Calculated properties

* InLaMgSr in P4mm, no. 99, (110) facet, 8.4 Å thick film: PBEsol workfunction 3.1 eV